First-principles data

orthorhombic Hf0.5Zr0.5O2 film between (001)-oriented tungsten electrodes, Zr atom (bonded to 5 O at 2.03 to 2.33 Å and 1 H at 2.11 Å; bonded to the added H; 3.0 Å into the orthorhombic Hf0.5Zr0.5O2 from the electrode's outer plane that the polarization points away from) at interstitial H (1.5 Å into the orthorhombic Hf0.5Zr0.5O2 from the electrode's outer plane that the polarization points away from) in a stack
functional: r2SCAN
remark: one small model of the interface
q_Bader(Zr) in the ground state: 2.40 e
number of electrons gained by the core-ionized atom in bands within ~1 eV of E_F: 0.92

OH-terminated 4H-SiC(0001) (one OH per surface Si atom), Zr atom (bonded to 4 N, and to O of the surface) of intact adsorbed Zr(NMe2)4, at a coverage of 1.02/nm²
functional: r2SCAN on r2SCAN+rVV10 geometries
remark: an idealized termination; at best metastable, as a reacted form is lower
ground-state q_Bader(Zr): 2.37 e
net Bader charge of the core-ionized zirconium atom, core-hole charge included: 2.27 e
extra electrons in the adsorbate's Bader volumes with the core hole relative to the ground state (overestimate of charge transfer): 0.14